Calculated properties

At the LAK ΔSCF on r2SCAN geometries level, an In atom (with a share of the trapped electrons; neighbours O at 2.16, 2.19, 2.19, 2.25 and 2.55 Å; nearest metal Zn at 2.63 Å; 2.0 Å from the defect) at an O vacancy (charge 0; the missing O was bonded to 1 In, 1 Ga and 2 Zn; nearest metals Zn at 1.8 Å, Ga at 1.9 Å, In at 2.0 Å, Zn at 2.5 Å and Zn at 3.7 Å) in amorphous InGaZnO₄ generated with a cooling rate of 270 K/ps (remark: not checked against measurements; a learned potential made the glass) shows a XPS chemical shift ΔEb of the In 3d level relative to its mean in the defect-free film of -0.30 eV.